At the rev-vdW-DF2 level, the band of the bend of CH bonded to two C and Hf (mixed with the rock of CH3 bonded to N; the 3rd highest in wavenumber of 6 such; 2 modes per cell) at the reacting site after the step Si-H* + HfCp(NMe2)3 → Si-Hf(C5H5)(NMe2)2* + HNMe2 on H-terminated Si(100)-(2×1) (one H per dimer atom) (supercell cross-section 1.2 nm²) (remark: not checked against measurements; the product may have lower forms) shows an out-of-plane IR intensity per cell of 0.9 km/mol.
At the r2SCAN+rVV10 level, the band of the rock of CH3 bonded to N (mixed with the antisymmetric N-C stretch of CH3 bonded to N; the 4th highest in wavenumber of 6 such; one mode per cell) at the reacting site after the step O-H* + SiMe2(NMe2)2 → O-SiMe(NMe2)2* + CH4 on amorphous SiO2 surface with 4.1 OH groups per nm² (supercell cross-section 1.5 nm²) (remark: not checked against measurements; one small patch, and a learned potential made the glass; the product may have lower forms) shows an out-of-plane IR intensity per cell of 1.1 km/mol.
According to r2SCAN+rVV10, the band of the scissor of NH2 bonded to Si (5 modes per cell) at the reacting site before the step N-H* + Hf(NMe2)4 → N-Hf(NMe2)3* + HNMe2 on β-Si3N4(0001) with 6.0 NH2 and 6.0 NH per nm² (1.5 nm² cell) (remark: not checked against measurements) has an out-of-plane IR intensity per cell of 150 km/mol.
At the PBEsol level, the band of the bend of OH bonded to two Hf (the higher in wavenumber of 2 such; 3 modes per cell) on hydroxylated m-HfO2(-111) with 2.3 terminal and 2.3 bridging OH groups per nm² (supercell cross-section 1.3 nm²) (remark: not checked against measurements) shows an out-of-plane IR intensity per cell of 0.0 km/mol.